LAK on r2SCAN geometries run on a-InGaZnO (In:Ga:Zn = 1:3:2), metal with a share of the trapped electrons at an O vacancy (charge 0) (remark: such values missed their lab check, which had only other elements; a learned potential made the glass; some sites include a lasting rearrangement of the glass) finished: ¹¹⁵In C_Q magnitude (mean of 15 In sites) = 291 MHz, minimum magnitude of the ¹¹⁵In quadrupolar coupling constant C_Q over 15 In sites = 172 MHz, highest absolute value of C_Q(¹¹⁵In) across 15 sites occupied by indium = 422 MHz, variability (1 SD) in the magnitude of the ¹¹⁵In QCC (C_Q) across 15 In-occupied sites = 72 MHz, mean absolute ¹¹⁵In NQCC (C_Q) for the 6 sites with 3 O in the first coordination shell = 325 MHz, mean absolute ¹¹⁵In NQCC (C_Q) for the 7 sites with 4 O in the first coordination shell = 264 MHz